{"compound": "gas-phase oxidative addition Ru(Me-amd)2(CO) + H2 → RuH2(Me-amd)2(CO)", "system": "Me-amd: N,N'-dimethylacetamidinate", "method": "ωB97X-D3(BJ)", "Hirshfeld charge of Ru in the first reactant [e]": 0.47, "length of the reacting H–H bond in the second reactant [angstrom]": 0.76, "H–H Mayer BO (reacting bond of reactant 2)": 1.00}
{"compound": "gas-phase reaction between RuOF4 and H2 yielding the addition product RuH(OH)F4", "method": "ωB97X-D3(BJ)", "Hirshfeld charge of Ru in the first reactant [e]": 1.00, "length of the reacting H–H bond in the second reactant [angstrom]": 0.76, "H–H Mayer BO (reacting bond of reactant 2)": 1.00}
{"compound": "formation of RuH(SiH3)(tmm)(CO)2 from Ru(tmm)(CO)2 and SiH4 via gas-phase oxidative addition", "system": "tmm: trimethylenemethane", "method": "ωB97X-D3(BJ)", "Hirshfeld charge of Ru in the first reactant [e]": 0.34, "Si–H bond length (reacting bond, second reactant) [angstrom]": 1.48, "Mayer bond order in reactant 2 of the Si–H bond involved in the reaction": 0.96, "silicon partial charge in reactant 2 (Hirshfeld scheme) [e]": 0.29}
{"compound": "the gas-phase oxidative addition Ru(Me-amd)2(CO) + NH3 → RuH(Me-amd)2(NH2)(CO)", "system": "Me-amd: N,N'-dimethylacetamidinate", "method": "ωB97X-D3(BJ)", "Hirshfeld charge of Ru in the first reactant [e]": 0.47, "N–H bond length (reacting bond, second reactant) [angstrom]": 1.01, "Mayer bond order in reactant 2 of the N–H bond involved in the reaction": 1.00, "nitrogen partial charge in reactant 2 (Hirshfeld scheme) [e]": -0.33}
{"compound": "gas-phase reaction RuO4 + B(OH)(OSiH3)2 → RuO3(OB(OSiH3)2)(OH)", "system": "second reactant: a molecular model of boron's hydroxyl; surface modeled: silica", "method": "ωB97X-D3(BJ)", "Hirshfeld charge of Ru in the first reactant [e]": 1.07, "H–O bond length (reacting bond, second reactant) [angstrom]": 0.96, "Mayer bond order in reactant 2 of the H–O bond involved in the reaction": 0.91}
{"compound": "gas-phase reaction Ru(C2H5)Cp(CO) + SiH(OSiH3)3 → RuH(Si(OSiH3)3)(C2H5)Cp(CO)", "system": "second reactant: a molecular model of a hydride; surface modeled: silica", "method": "ωB97X-D3(BJ)", "Hirshfeld charge of Ru in the first reactant [e]": 0.29, "H–Si bond length (reacting bond, second reactant) [angstrom]": 1.47, "Mayer bond order in reactant 2 of the H–Si bond involved in the reaction": 0.97}
{"compound": "gas-phase oxygen transfer Ru(PhEt) + N2O → RuO(PhEt) + N2", "system": "PhEt: ethylbenzene", "method": "ωB97X-V", "Hirshfeld charge of Ru in the first reactant [e]": 0.20}
{"compound": "the gas-phase reaction Ru(C2H5)Cp(CO) + Si(NH2)4 → RuH(NHSi(NH2)3)(C2H5)Cp(CO)", "system": "second reactant: a molecular model of an amino group; surface modeled: silicon nitride", "method": "ωB97X-D3(BJ)", "Hirshfeld charge of Ru in the first reactant [e]": 0.29, "H–N bond length (reacting bond, second reactant) [angstrom]": 1.01, "Mayer bond order in reactant 2 of the H–N bond involved in the reaction": 0.95}
{"compound": "RuCl2(CO)2 + H2 → RuH2Cl2(CO)2 (gas phase, oxidative addition)", "method": "ωB97X-D3(BJ)", "Hirshfeld charge of Ru in the first reactant [e]": 0.47, "length of the reacting H–H bond in the second reactant [angstrom]": 0.76, "H–H Mayer BO (reacting bond of reactant 2)": 1.00}
{"compound": "gas-phase reaction Ru(cymene) + Si(OH)4 → RuH(OSi(OH)3)(cymene)", "system": "second reactant: a molecular model of a silanol, in a model with no Si-H; surface modeled: silica; cymene: p-cymene", "method": "ωB97X-V", "Hirshfeld charge of Ru in the first reactant [e]": 0.19}
{"compound": "Ru(CO)3 + SiH2Cl2 → Ru(SiH2Cl)Cl(CO)3 (gas phase, oxidative addition)", "method": "ωB97X-D3(BJ)", "Hirshfeld charge of Ru in the first reactant [e]": 0.20, "Si–Cl bond length (reacting bond, second reactant) [angstrom]": 2.04, "Mayer bond order in reactant 2 of the Si–Cl bond involved in the reaction": 1.18, "silicon partial charge in reactant 2 (Hirshfeld scheme) [e]": 0.35}
{"compound": "the gas-phase reaction RuO4 + SiH3NHSiH3 → RuO3(N(SiH3)2)(OH)", "system": "second reactant: a molecular model of an imide bridge; surface modeled: silicon nitride", "method": "ωB97X-D3(BJ)", "Hirshfeld charge of Ru in the first reactant [e]": 1.07, "H–N bond length (reacting bond, second reactant) [angstrom]": 1.01, "Mayer bond order in reactant 2 of the H–N bond involved in the reaction": 0.91}
{"compound": "gas-phase reaction Ru(acac)2(CO) + SiH3OH → RuH(OSiH3)(acac)2(CO)", "system": "second reactant: a molecular model of a lone silanol, in its smallest model; surface modeled: silica; acac: acetylacetonate", "method": "ωB97X-D3(BJ)", "Hirshfeld charge of Ru in the first reactant [e]": 0.49, "H–O bond length (reacting bond, second reactant) [angstrom]": 0.96, "Mayer bond order in reactant 2 of the H–O bond involved in the reaction": 0.94}
{"compound": "Ru(C6H6) + SiH4 → RuH(C6H6)(SiH3) (gas phase, oxidative addition)", "method": "ωB97X-V", "Hirshfeld charge of Ru in the first reactant [e]": 0.20}
{"compound": "oxidative addition reaction Ru(dmbd)(CO)2 + H2O → RuH(dmbd)(OH)(CO)2 in the gas phase", "system": "dmbd: 2,3-dimethylbutadiene", "method": "ωB97X-D3(BJ)", "Hirshfeld charge of Ru in the first reactant [e]": 0.30, "O–H bond length (reacting bond, second reactant) [angstrom]": 0.96, "Mayer bond order in reactant 2 of the O–H bond involved in the reaction": 1.00, "oxygen partial charge in reactant 2 (Hirshfeld scheme) [e]": -0.33}